Computed values

Nb2Se, (100) film, about 14 Å thick by DFT (r2SCAN) → density of states within about 0.2 eV of the Fermi level 0.465 states/eV per atom
SnPd₃Mg₂(10-10) [P-3m1, trigonal], 11.7 Å slab by hybrid DFT (HSE06) → density of states within about 0.2 eV of the Fermi level 0.305 states/eV per atom
NiCuLaGe₂(100) [P4/nmm, tetragonal], 6.3 Å slab by hybrid DFT (HSE06) → density of states within about 0.2 eV of the Fermi level 0.489 states/eV per atom
WTa₄C₅ [I4/mmm, tetragonal] by r2SCAN+SOC → density of states within about 0.2 eV of the Fermi level 0.352 states/eV per atom
WGe₂, (101)-oriented slab, ~12 Å thick by MVS → density of states within about 0.2 eV of the Fermi level 0.354 states/eV per atom
Ir₂Ti [Cmmm, orthorhombic] by DFT (LDA) → density of states within about 0.2 eV of the Fermi level 0.610 states/eV per atom
Al₄NiPtIr₂(110) [P4mm, tetragonal], 10.4 Å slab by BLYP → density of states within about 0.2 eV of the Fermi level 0.483 states/eV per atom
Zr₂Sr₂Sb₂OF₂ [I4/mmm, tetragonal] by BLYP → density of states within about 0.2 eV of the Fermi level 0.336 states/eV per atom
AlZnIr₂(110) [Fm-3m, cubic], 8.5 Å slab by DFT (LDA) → density of states within about 0.2 eV of the Fermi level 0.577 states/eV per atom
PdAg4Zn5 [P4/mmm], (101) surface, 9.1 Å film by hybrid DFT (HSE06) → density of states within about 0.2 eV of the Fermi level 0.242 states/eV per atom
Cu₃Rh [I4/mmm, tetragonal] by r2SCAN+SOC → density of states within about 0.2 eV of the Fermi level 0.581 states/eV per atom, mean Fermi velocity 2.267 10⁵ m/s
Ce₂Si₇(110) [Cmmm, orthorhombic], 22.8 Å slab by hybrid DFT (HSE06) → density of states within about 0.2 eV of the Fermi level 0.476 states/eV per atom
SnNi₂Sb(001) [Pmmn, orthorhombic], 13.5 Å slab by DFT (PBEsol) → density of states within about 0.2 eV of the Fermi level 0.589 states/eV per atom
Ga₂AuPd₂(100) [P4/mbm, tetragonal], 10.7 Å slab by r2SCAN+SOC (remark: doubtful) → density of states within about 0.2 eV of the Fermi level 0.442 states/eV per atom
SnCdEu(10-10) [P6₃mc, hexagonal], 4.2 Å slab by LDA+U+SOC (remark: doubtful) → density of states within about 0.2 eV of the Fermi level 0.700 states/eV per atom
CoMnGe(10-10) [P6₃/mmc, hexagonal], 10.4 Å slab by DFT (r2SCAN) → density of states within about 0.2 eV of the Fermi level 0.502 states/eV per atom, spin polarisation near the Fermi level 6.46 %, largest spin moment on one atom 3.731 μB
Sc₄SbTe₃(100) [I4/mmm, tetragonal], 14.5 Å slab by hybrid DFT (HSE06) → density of states within about 0.2 eV of the Fermi level 0.485 states/eV per atom
CoZrMg(110) [Cmcm, orthorhombic], 12.4 Å slab by vdW-DF-cx → density of states within about 0.2 eV of the Fermi level 0.836 states/eV per atom
Ti₂FeSi₂(010) [C2/m, monoclinic], 7.5 Å slab by hybrid DFT (HSE06) → density of states within about 0.2 eV of the Fermi level 0.340 states/eV per atom, spin polarisation near the Fermi level -8.54 %, largest spin moment on one atom 2.851 μB
CoPTe [Pmn21], (100) surface, 9.0 Å film by DFT (r2SCAN) → density of states within about 0.2 eV of the Fermi level 0.481 states/eV per atom
MnCoPt2Ni2 [P2/m] by hybrid DFT (HSE06) → density of states within about 0.2 eV of the Fermi level 0.243 states/eV per atom, spin polarisation near the Fermi level -22.21 %, largest spin moment on one atom 4.034 μB
Sc₂SbS(11-20) [R3m, rhombohedral], 9.3 Å slab by hybrid DFT (HSE06) → density of states within about 0.2 eV of the Fermi level 0.183 states/eV per atom
Nb₄HfN₅(100) [I4/m, tetragonal], 10.5 Å slab by hybrid DFT (HSE06) → density of states within about 0.2 eV of the Fermi level 0.282 states/eV per atom
Ga₄RhSc₅ [P4/mmm, tetragonal] by hybrid DFT (HSE06) (remark: doubtful) → density of states within about 0.2 eV of the Fermi level 0.332 states/eV per atom
MnYGe, (001)-oriented slab, thickness t ≈ 14 Å (ordered-cell indices), Mg substitution at the outermost Y sites by DFT (PBEsol) → density of states within about 0.2 eV of the Fermi level 0.761 states/eV per atom, spin polarisation near the Fermi level -18.48 %, largest spin moment on one atom 2.060 μB
Rh4PtGa5 [P4/mmm] by HISS → density of states within about 0.2 eV of the Fermi level 0.229 states/eV per atom
Sn₂AuNi₂Sb₂ [R-3m, rhombohedral] by OFR2 → density of states within about 0.2 eV of the Fermi level 0.506 states/eV per atom
Al₂FeSc(110) [P4/mmm, tetragonal], 4.1 Å slab by hybrid DFT (HSE06) → density of states within about 0.2 eV of the Fermi level 0.342 states/eV per atom, largest spin moment on one atom 2.901 μB
SnRuLa, (001)-oriented slab, ≈10-Å-thick layer, indices in the ordered crystal's lattice basis by DFT (r2SCAN) → density of states within about 0.2 eV of the Fermi level 0.387 states/eV per atom
AgW [Cmme, orthorhombic] by v2-sregTM → density of states within about 0.2 eV of the Fermi level 0.487 states/eV per atom, mean Fermi velocity 5.589 10⁵ m/s
Al₆Ga₂Co(110) [Immm, orthorhombic], 13.5 Å slab by DFT (PBEsol) → density of states within about 0.2 eV of the Fermi level 0.237 states/eV per atom
InTeS(110) [Cmcm, orthorhombic], 11.3 Å slab by DFT (PBEsol) → density of states within about 0.2 eV of the Fermi level 0.220 states/eV per atom